Simulation summary

When the reaction Ru(tmm)(CO)3 → Ru(tmm)(CO)2* + CO* (Ru(tmm)(CO)3 = tricarbonyl(trimethylenemethane)ruthenium) at a full inhibitor layer of hexanethiol (bound by HexSH → C6H13S* + ½ H2; 5.7 per nm²) on clean Ru(0001) surface (A = 1.57 nm² per cell) is calculated with r²SCAN+rVV10 (remark: a spectator ligand has slipped on or left its metal; the inhibitors move aside, over an unknown barrier), the reacting Ru-C distance at the transition state (shorter of two) is 2.01 Å, the reacting Ru-C distance at the transition state (longer of two) is 2.21 Å and the reacting Ru-Ru distance at the transition state is 2.70 Å.
When interstitial Au in diamond cubic Si in Fd-3m is calculated with DFT (r2SCAN), the distance from the Au atom to its nearest neighbour, Si (charge +1) is 2.41 Å and the distance from the Au atom to its nearest neighbour, Si (charge 0) is 2.42 Å.
When the bound vacancy–phosphorus pair in Mo in Im3̄m (phosphorus with 14 Mo in its first coordination shell) is calculated with RPBE on rescaled r²SCAN geometries (remark: not checked against measurements), the binding energy of interstitial P to the vacancy (positive if they attract, without zero-point energy) is 6.37 eV and the binding energy of interstitial P to the vacancy (positive if they attract, with zero-point energy from r2SCAN) is 6.43 eV.
We ran RPBE on an individual Cu ad-atom on Cu(111) whose topmost layer has one in four atoms replaced by Ta (remark: the same calculation in r2SCAN+rVV10 missed its lab check on metal adatoms; the added element's arrangement is assumed) and found that its adsorption energy from the free atom (negative if bound) is -2.469 eV.
When an interstitial Ru atom (Ruᵢ) in polar orthorhombic HfO₂ in Pca2₁ is calculated with hybrid DFT (HSE06), the distance from the Ru atom to its nearest neighbour, O (charge +5) is 1.89 Å, the distance from the Ru atom to its nearest neighbour, O (charge +4) is 1.90 Å, the distance from the Ru atom to its nearest neighbour, O (charge +3) is 1.94 Å, the distance from the Ru atom to its nearest neighbour, O (charge +2) is 2.01 Å, the distance from the Ru atom to its nearest neighbour, O (charge +1) is 2.01 Å and the distance from the Ru atom to its nearest neighbour, O (charge 0) is 2.02 Å.
When a C atom (in a molecule with no bond to the surface; bonded to O and Co; one of 6 alike) of intact adsorbed dicobalt hexacarbonyl tert-butylacetylene on amorphous SiO2 with 4.1 Si-CH3 per nm² (coverage 0.69 per nm²) is calculated with HSE06 ΔSCF on r²SCAN+rVV10 geometries (remark: its lab check passed, but had no case like this; one small patch, and a learned potential made the glass; less sure, as electrons probably drifted into a level that the hole pulls down), the core-level C 1s binding energy (from the vacuum level of the adsorbate-free surface, calibrated to one measured line) is 292.68 eV.
When the reaction of H₃PO₄ with the hafnium silicate model compound Hf(OH)₃-OSi(OH)₃ to break the Hf–O bond under aqueous conditions (3 additional explicit water molecules, 1 M etchant, pathway in which the metal first binds the incoming group) is calculated with PBE0-D3(BJ)/SMD//B3LYP-D4 (remark: this method missed its lab check; the metal has fewer neighbors than in many solids, so may react far more easily than its film; the metal may hold too few waters; ωB97M-V's barriers on metals are below measured ones; forms with a further bridge, which can be much lower, were left out), the Gibbs energy barrier at 25 °C (largest rise from the reactants or any minimum reached first, even off the path) is 58.7 kJ/mol and the log10 of the Eyring rate per bond in s⁻¹ (25 °C, 1 mol/L of etchant) is 2.5.
When gaseous ZrCl4(CO) (name: carbonyltetrachlorozirconium) is calculated with binary-encounter-Bethe (BEB) theory on Hartree-Fock orbitals with an ωB97M-V threshold (remark: not checked against measurements; Hartree-Fock's electronic state may differ from DFT's), the peak total electron-impact ionization cross section is 17.7 Å² and the electron energy at the peak of the ionization cross section is 76 eV.
When calcium-doped ZrO₂, antipolar orthorhombic phase (Pbca), 3.12% of cation sites doped, 1.56% of oxygen sites vacant as compensation (epitaxially strained to the (001) plane of the polar phase at +3% biaxial strain, in its own lowest-energy orientation, single Zr₃₁CaO₆₃ SQS) is calculated with DFT (PBEsol) (remark: not checked against measurements), the shortest edge of the pseudocubic cell is 4.908 Å, the middle edge of the pseudocubic cell is 5.206 Å and the longest edge of the pseudocubic cell is 5.417 Å.
We ran harmonic transition-state theory on optB88-vdW//rev-vdW-DF2 on NH₂(ads) → NH(ads) + H(ads) on Ni-terminated δ-Ni₂Si(100) (axes b < a < c) (remark: the same calculation in rev-vdW-DF2 missed its lab check on barriers) and found that its log10 of the forward rate constant in s⁻¹ (200 °C) is -2.0, its log10 of the forward rate constant in s⁻¹ (300 °C) is 0.7, its log10 of the forward rate constant in s⁻¹ (400 °C) is 2.5 and its log10 of the backward rate constant in s⁻¹ (300 °C, per site at unit coverages) is 4.9.
When rock-salt LuS in Fm-3m (averaged over orientations, single crystal with fully diffuse surfaces) is calculated with r²SCAN + a Boltzmann size-effect model (remark: not checked against measurements; its bulk resistivity comes from a calculation that missed its lab check; the phonons aren't converged), the thin-film resistivity at 295 K (5 nm thick) is 35.3 μΩ cm, the thin-film resistivity at 295 K (10 nm thick) is 30.4 μΩ cm, the thin-film resistivity at 295 K (20 nm thick) is 28.2 μΩ cm and the thin-film resistivity at 295 K (50 nm thick) is 27.0 μΩ cm.
When the gas-phase dissociative electron attachment e⁻ + hmds → (CH3)2SiNSi(CH3)3⁻ + CH3 (parent molecule: bis(trimethylsilyl)aminyl radical) is calculated with ωB97M-V//ωB97X-D3(BJ) (remark: not checked against measurements), the thermochemical threshold energy at 0 K is 1.19 eV.